1. InAlSb2 (space group R3m): GGA-PBEsol energy difference ΔE with respect to the F-43m phase 0.19 meV per atom
2. In4PO4I (space group C2/m): HSE06 calculated E_gap 0.00 eV
3. CaCu2O2 (space group I41/amd), -0.8% uniaxial strain along [110]: MACE-MPA-0 (machine-learned potential) volume per atom 13.5 Å³/atom
4. wurtzite AlAs (space group P63mc): MACE-MPA-0 (machine-learned potential) C44 29.13 GPa, Poisson's ratio νH in the Hill approximation 0.323, empirical Vickers hardness estimate 5.206 GPa, polycrystalline longitudinal elastic wave velocity vl 6.046 km s⁻¹, transverse sound velocity vt of the polycrystalline aggregate 3.095 km s⁻¹, Debye temperature (elastic) 360.3 K; vs experimental value: AlAs (F-43m): longitudinal speed of sound 5.7 km/s (approximate, derived from GaAs/AlAs superlattice line frequencies with elastic model, along growth axis, Raman folded acoustic phonons); AlAs (sphalerite, F-43m): Debye temperature 417 K; AlAs (zincblende, F-43m): Poisson's ratio 0.3, Vickers hardness 5 GPa
5. InGaPAs (space group R3m), +1% equibiaxial strain in (0001): GGA-PBE (0001) out-of-plane strain -0.476 %
6. HfZrRe2Si2 (space group Pm): GGA-PBE mean density of states in a window of roughly ±0.4 eV centred on EF 0.262 states/eV per atom, energy relative to the Amm2 ordering -0.241 meV per atom
7. GeSiO4 (space group I-4): GGA-PBEsol (remark: doubtful) harmonic mean of the directional hole effective masses 5.464 m_e
8. TiV4Si3 (space group I4/mcm), +3% (001) biaxial strain, out-of-plane dimension fixed: LDA (remark: doubtful: the average over energy may be far from the value at the Fermi level itself, and can even change the other way) mean density of states in a window of roughly ±0.4 eV centred on EF 0.886 states/eV per atom